- unsaturated Ge bond with Ge_2Si back-bonds near the SiO2/Si0.25Ge0.75(001) interface, Si0.25Ge0.75 being strain-free, 0.5 Å into the Si0.25Ge0.75 from interface 2: HSE06 (remark: one site in one model; shallow levels aren't counted) equilibrium trap charge state with the Fermi level at E_v of Si0.25Ge0.75 0.00 e, thermodynamically stable charge state at E_F = E_CBM in Si0.25Ge0.75 -1 e